Lu(SeO3)Cl [Pnma] / r²SCAN / aa component of the lattice thermal conductivity tensor at 300 K (BTE with r2SCAN force constants): 1.24 W/(m·K) / BTE-calculated b-direction phonon thermal conductivity κph at 300 K in r2SCAN: 3.78 W/(m·K) / r2SCAN BTE lattice thermal conductivity along c at 300 K: 2.19 W/(m·K) / mean free path above which phonons carry half of the heat at 300 K (Boltzmann transport, r²SCAN): 20.6 nm / average lattice thermal conductivity κL at 300 K without isotope scattering (Boltzmann transport equation, r2SCAN): 2.43 W/(m·K) / proportion of heat-carrying phonon scattering due to four-phonon interactions in an r2SCAN BTE calculation at 300 K: 19.8 %
Sr3P4 [Fdd2, no. 43] / AMSET without the carriers' screening of phonons (r2SCAN's bands fitted to HSE06's, with spin-orbit coupling) / μn at 600 K from AMSET: 10 cm² V⁻¹ s⁻¹ / (S²σ)_max (n-type, T = 600 K, AMSET): 11.0 μW/(cm K²) / AMSET-predicted Seebeck coefficient α at 600 K for 10¹⁹ cm⁻³ electron doping: -443 μV K⁻¹ / peak dimensionless figure of merit for electron carriers at 600 K with an assumed phonon thermal conductivity κph: 0.49 / second-best-axis μn at 600 K computed with AMSET: 10 cm² V⁻¹ s⁻¹ / polar optical phonon scattering rate of electrons in the pure crystal at 600 K: 208.3 per ps